Computed values

bare (110) face of tungsten, reaction Mo(CO)6 → Mo(CO)5* + CO* at a full inhibitor layer of benzaldehyde (bound by benzaldehyde → C7H5O* + ½ H2; 2.0 per nm²), 1.48 nm² surface unit cell by optB88-vdW//r2SCAN+rVV10 (remark: not checked against measurements; from a constrained structure, not a true saddle) → ΔE‡ relative to the separated reactants 0.15 eV, activation energy E_a referenced to the adsorbed state 0.64 eV, TS energy on the inhibited surface relative to that on the uninhibited surface, each at its best site 4.65 eV
the reaction H2* → 2 H* on Mo(110) precovered with 2.9 (CH3)3CN per nm², 1.75 nm² cell by optB88-vdW//rev-vdW-DF2 (remark: the same calculation in rev-vdW-DF2 missed its lab check on clean surfaces' barriers; the clean surface's cell may differ in width) → change in transition-state energy from the clean surface, with both energies relative to the gas 0.01 eV
Y-doped wurtzite GaN with Y on 16.7% of cation sites, (0001) layer biaxially strained by +3%, one Ga₄₀Y₈N₄₈ quasirandom cell, no configurational averaging by r2SCAN+rVV10 (remark: this method missed its lab check) → ε_∞ perpendicular to c 5.99, high-frequency relative permittivity ε_∞ along c 5.93
isolated TiO₂(112) slab of 2 cation layers cleaved from bulk anatase (I41/amd), clean surface by one-shot HSE06 on r2SCAN+rVV10 orbitals and geometries (remark: not checked against measurements; the film left that phase as it relaxed, and what it became depends on the search; the k-mesh can miss a band edge) → average ionization potential of the two surfaces 9.32 eV
iridium (space group Fm3̄m, No. 225), migration of the H interstitial, without tunneling correction, p(H₂) = 1 bar, dilute limit assumed, compound formation ignored by r2SCAN+rVV10 + harmonic transition-state theory on rescaled r2SCAN geometries and vibrations (remark: the same calculation in r2SCAN missed its lab check on activation energies) → base-10 logarithm of the permeability in atoms per meter per second at 100 °C 0.1, base-10 logarithm of the permeability in atoms per meter per second at 400 °C 8.7, base-10 logarithm of the permeability in atoms per meter per second at 800 °C 12.7
HF adsorbed on bare bixbyite In2O3(111), coverage 0.56 per nm², intact by r2SCAN+rVV10 (remark: not checked against measurements; at best metastable, as a reacted form is lower in r2SCAN+rVV10) → adsorption energy E_ads (negative = exothermic) -0.31 eV
gas-phase EI fragmentation pathway AlCl(OH₂) + e⁻ → [AlCl]⁺ + H₂O + 2e⁻ by B2GP-PLYP-D3(BJ)//ωB97X-D3(BJ) (remark: not checked against measurements) → thermodynamic threshold energy at 0 K 9.42 eV
dried a-SiO₂ with strained, exposed Si atoms and 1.4 free OH groups per nm², C atom (bonded to 3 H and N; C-N 1.45 Å; one of 3 alike) of intact adsorbed Hf(NEtMe)4, adsorbate coverage of 0.69 per nm² by r2SCAN+rVV10 (remark: one small patch, and a learned potential made the glass; the surface is metastable, as it has a lower form; at best metastable, as a reacted form is lower) → distance from C to its nearest bonded H neighbour 1.08 Å, largest bond length d(C–H) 1.10 Å, vertical offset Δz from the highest non-H atom of the pre-adsorption surface 3.7 Å
amorphous SiBCN with 8% H (modelled as Si28B24N54C8H10), reaction B-N + HF → B-F + H-N of one molecule with one B-N bond, at one 1.51 Å bond picked as typical, with the attacked B bonded to 2 N and 1 C, and the leaving N to 1 B and 2 Si at angles of 124° and 140° to the bond by transition-state theory on r2SCAN+rVV10 (remark: not checked against measurements; the glass is a bond-switching model; the attacked bond doesn't fully break; no tunnelling or back reaction) → log10 of the frequency factor in s⁻¹ at 25 °C, zero-point term included 14.6, log10 of the frequency factor in s⁻¹ at 400 °C, zero-point term included 13.7, log10 of the frequency factor in s⁻¹ at 900 °C, zero-point term included 13.5
gaseous GaMe(CF3), name: methyl(trifluoromethyl)gallium by binary-encounter-Bethe (BEB) theory on Hartree-Fock orbitals with an ωB97M-V threshold (remark: not checked against measurements) → total electron-impact ionization cross section at 70 eV 9.56 Å², total electron-impact ionization cross section at 100 eV 9.89 Å², total electron-impact ionization cross section at 200 eV 8.70 Å², total electron-impact ionization cross section at 500 eV 5.68 Å², total electron-impact ionization cross section at 1000 eV 3.63 Å²
bare Ru(0001), Si atom (in H3NSi3; bonded to H and N, and to 2 Ru of the surface; one of 2 alike) of reacted trisilylamine (split into H6NSi3 (on Ru) and 3 × H (on Ru)), coverage 0.99 per nm² by RPBE ΔSCF on r2SCAN+rVV10 geometries (remark: its lab check passed, but had no case like this; other products may be lower) → binding energy E_b of the silicon 2p3/2 level with respect to the Fermi energy after calibration to one experimental line 99.98 eV
amorphous In-Ga-Zn-O (In:Ga:Zn = 10:1:1), In atom (bonded to 5 O at 2.10 to 2.32 Å), no defects, quench #4 by LAK on r2SCAN geometries (remark: such values missed their lab check, which had only other elements; a learned potential made the glass) → ¹¹⁵In quadrupole coupling C_Q (eQV_zz/h) -113 MHz
clean GaN(0001̄) 2x2, Ga adatom model, neutral Zn atom on Ga's site, surface cell area 1.05 nm² by r2SCAN+rVV10 (remark: this method missed its lab check; may include the trapping of the dopant's carrier; the polar slab has an unscreened field) → segregation energy from the sixth atomic layer to an adatom's place (negative if favourable) -1.83 eV, ΔE_seg from layer 6 to layer 2, negative when the atom prefers layer 2 -0.97 eV, segregation energy to the 4th atomic layer from the 6th (negative = energetically favored) -0.20 eV
bare amorphous InGaZnO4, I atom (bonded to 3 Zn of the surface) of reacted SiH2I2 (split into H2ISi (on O) and I (on Zn)), coverage 0.86 per nm² by HSE06 ΔSCF on r2SCAN+rVV10 geometries (remark: its lab check passed, but had no case like this; one small patch, and a learned potential made the glass; other products may be lower) → I 3d5/2 core ionization energy (relative to the vacuum level of the surface with no adsorbate, calibrated using one experimental peak) 626.67 eV
Cl–Si(100)(2×1) with one Si–Cl bond per dimer atom, C atom (in C7H6O; bonded to H and 2 C; one of 5 alike) of reacted benzaldehyde (inserted into a surface Si-Si bond), adsorbate coverage of 0.85 per nm² by HSE06 ΔSCF on r2SCAN+rVV10 geometries (remark: not checked against measurements; other products may be lower) → core-level C 1s binding-energy shift (relative to C bonded to H and 2 C in gaseous benzaldehyde, 1.38 and 1.39 Å from its heavy neighbours) -1.29 eV
bulk solid phase of HfF₄ (space group C2/c), etch reaction HfF4(s) + 2 Hhfac(g) → HfF2(hfac)2(g) + 2 HF(g) by HSE06-D3(BJ)//r2SCAN+rVV10 (remark: only r2SCAN+rVV10 has a lab check's verdict) → overall reaction energy per removed atom 1.94 eV
gaseous Cu(nacnac)(CO), name: carbonyl(N,N'-dimethyl-2,4-pentanediiminato)copper by PBE0-D3(BJ)//ωB97X-D3(BJ) (remark: not checked against measurements; more diffuse functions might bind the anion more; the ion is at best metastable) → electron affinity (adiabatic) -0.18 eV, anion vertical electron detachment energy (VEDE) 0.09 eV
ordered Ga₀.₁₂₅Al₀.₈₇₅N (space group Cm, No. 8), substitutional Pt impurity at the Al site (Pt_{Al}), ordered compound, not a random alloy, Wyckoff site 2a, 4 × N at d_avg = 1.90 Å by HSE06 (remark: spin-orbit coupling matters here, and is left out; less sure for a partly filled d or f shell; the host's gap may be too narrow) → ε(-/2-) − E_v 3.52 eV, E_c − ε(-/2-) 1.71 eV, ε(2-/3-) − E_v 4.24 eV, E_c − ε(2-/3-) 0.99 eV
H interstitial near the interfaces of HfO₂ on SiO₂ on Si(110), 5.2 Å into the amorphous HfO2 from interface 3, the second interface of SiO2 with HfO2, bonded to 1 O at charge +1, bonded to 2 Hf at charge -1 by HISS (remark: one site in one model; shallow levels aren't counted; its depth differs with its charge) → stable charge state q for E_F = E_V (Si) 1 e, thermodynamically stable charge state for E_F at the Si CBM -1 e
ordered Hf₀.₅Zr₀.₅O₂ (space group Pc, No. 7), missing Hf atom (v_{Hf}), polar orthorhombic phase, Hf and Zr in alternate (001) planes, charge -3, spin 1/2, about C1 symmetry, nucleus: Zr with 7 O at 2.03 to 2.31 Å, 4.14 Å from the atom with the most spin by r2SCAN on HSE06 geometries (remark: this charge is never the stable one) → C_Q(⁹¹Zr) 23.7 MHz, atomic spin population (Voronoi partitioning) 0.008 electrons
YMgAl (space group P-62m), r2SCAN structure by PBEsol + Boltzmann transport with a constant relaxation time (remark: the same calculation in r2SCAN missed its lab check on Hall coefficients for a constant mean free path; the mean Hall coefficient's sign depends on the scattering that is assumed; so anisotropic that a polycrystal's value can lie far from the mean) → initial slope dρ_H/dB of the ordinary Hall resistivity for B ∥ a at 295 K (negative if electron-like) -19.4 ×10⁻¹⁰ m³/C, ordinary Hall coefficient R_0 in the low-field limit (T = 295 K, H ∥ c, negative for electrons) 19.4 ×10⁻¹⁰ m³/C, low-field ordinary Hall constant at 295 K, averaged over field directions (positive if hole-like) -6.49 ×10⁻¹⁰ m³/C
cubic gallium(III) arsenide, substitutional Sb impurity at the Ga site (Sb_{Ga}), q = +1, 1 unpaired spin, without phonon-carrier scattering by PBEsol (partly with r2SCAN force constants) + T-matrix and Boltzmann transport (remark: the same calculation in r2SCAN missed its lab check on dopants that give free carriers; the defect's scattering is probably a little low; leaves out scattering by the defect's spin or reorientation; from a small supercell, whose images affect the defect strongly) → lattice thermal conductivity (LTC) with 1 × 10^17 defects/cm^3 at room temperature 35.8 W/m·K, k_L (300 K, defect conc. 1e18 cm⁻³) 34.9 W/m·K, lattice thermal conductivity at room temperature for a defect concentration of 1 × 10¹⁹ cm⁻³ 29.7 W/m·K, phononic thermal conductivity at room temperature with 1 × 10²⁰ defects per cubic centimeter 18.6 W/m·K, 300 K lattice thermal conductivity at a defect density of 1E21 cm-3 7.79 W/m·K
amorphous AlF3, reaction Al* + 3 F* + 3 Hhfac(g) → Al vacancy + Al(hfac)3(g) + 3 HF(g) at a top Al atom (originally bonded to 5 F), 1.39 nm² cell by ωB97M-V//r2SCAN+rVV10 (remark: r2SCAN+rVV10 missed its lab check on which materials etch; one site of one small amorphous model) → overall reaction energy per removed atom 2.61 eV
amorphous Al2O3 with 7.2 OH per nm², reaction O-H* + Ru(tmm)(CO)3 → O-Ru(CO)3(tmm·H)* (Ru(tmm)(CO)3 = tricarbonyl(trimethylenemethane)ruthenium) at a full inhibitor layer of butylphosphonic acid (bound by BuPO3H2 + OH* → PC4H10O3* + H2O; 5.4 per nm²), 1.11 nm² cell, gas at 10 Pa by transition-state theory on rev-vdW-DF2//r2SCAN+rVV10 (remark: not checked against measurements; a structure isn't fully relaxed; from a constrained structure, not a true saddle; one patch of a glass that a learned potential made; the reference layer relaxed to a lower form; the slab has a lower form; with estimated vibrations) → log10 of the rate constant from the adsorbed state in s⁻¹ at 250 °C -120.9
Pca2₁ Hf₀.₅Zr₀.₅O₂ with 12.5% Gd on cation sites, compensated by vacancies on 3.12% of O sites, stress-free, one Hf₁₄Zr₁₄Gd₄O₆₂ SQS, monodomain, 1 = long axis, 3 = polarization direction with fluorite as the nonpolar reference by r2SCAN+rVV10 (remark: not checked against measurements) → piezoelectric coefficient e33 -0.84 C/m2, piezoelectric coefficient e31 -0.12 C/m2, piezoelectric coefficient e32 -1.18 C/m2, piezoelectric coefficient e15 0.22 C/m2, piezoelectric coefficient e24 0.73 C/m2
F⁻ attack in aqueous solution that breaks the Si–Si bond of SiH₂-Si on a (100)-type edge of a ten-atom silicon cage passivated with hydrogen, direct mechanism with no adduct intermediate, 3 additional explicit waters, etchant concentration 1 mol/L by ωB97M-V/SMD//B3LYP-D4 (remark: this method missed its lab check) → gas-phase electronic contribution to ΔG‡ at 25 °C -62.5 kJ mol⁻¹, implicit solvation term in ΔG‡ (25 °C) 97.5 kJ mol⁻¹, zero-point correction to the Gibbs free energy barrier at 25 °C -1.1 kJ mol⁻¹, thermal enthalpy contribution to the Gibbs free energy of activation at 25 °C -2.3 kJ mol⁻¹, entropy correction (-TΔS) to the Gibbs activation energy at 25 °C 62.7 kJ mol⁻¹
BaF2(111), 1.48 nm² cell by r2SCAN+rVV10 → highest occupied energy level of the slab with respect to vacuum -7.68 eV, conduction band edge position of the slab vs. vacuum -0.74 eV
N on O's site in amorphous In-Zn oxide (In:Zn = 2:1), at an O site originally bonded to Zn at 1.98 Å, In at 2.12 Å, In at 2.12 Å, In at 2.59 Å by HISS (remark: a learned potential made the glass; not checked against measurements, and a related check on crystals missed; one site in one model) → E_c − ε(+/-) 0.87 eV, ε(+/-) − E_v 1.91 eV
Lu+Ta co-substituted Hf₀.₅Zr₀.₅O₂ with the tetragonal P42/nmc structure (cation-site fractions: 12.5% Lu, 12.5% Ta), zero stress, one Hf₁₂Zr₁₂Lu₄Ta₄O₆₄ special quasirandom structure (SQS) by HSE06 (remark: not checked against measurements) → shortest lattice parameter of the pseudocubic cell 5.085 Å, middle pseudocubic lattice parameter 5.098 Å, maximum pseudocubic lattice parameter 5.193 Å
rhodium thermal ALD on the Rh(211) surface by alternating Rh(CH₂CHCH₂)(CO)₂ and O₃ pulses, doses: 10 Pa for 2 s then 100 Pa for 10 s, with 5 s purges by a mean-field microkinetic model on optB88-vdW//rev-vdW-DF2 (worse than guessing on published processes) (remark: this model missed its lab check; every site acts as a step edge in the model; the precursor already loosens a ligand as it lands; the model has no sink for the precursor's carbon, so any that stays limits growth; no sign that the precursor is stable; saturation is unsure, as dense layers rebuild the surface; the window has gaps) → maximum ALD window temperature in a 50–400 °C scan 325 °C
adsorbed NH₃ on the silicon-terminated (210) surface of TiSi (indexed with b < c < a) by r2SCAN+rVV10//rev-vdW-DF2 (remark: the same calculation in rev-vdW-DF2 missed its lab check on binding energies) → adsorption Gibbs free energy ΔG_ads(T, p) at T = 200 °C and p = 10 Pa, harmonic approximation -0.17 eV, adsorption Gibbs free energy ΔG_ads(T, p) at T = 300 °C and p = 10 Pa, harmonic approximation 0.05 eV, adsorption Gibbs free energy ΔG_ads(T, p) at T = 400 °C and p = 10 Pa, harmonic approximation 0.27 eV
Al(CH₃)I dissociation into AlI and CH₃ on the Al-terminated (110) surface of γ-TiAl by rev-vdW-DF2 (remark: this method missed its lab check) → barrier height from the adsorbed reactant to the transition state 0.40 eV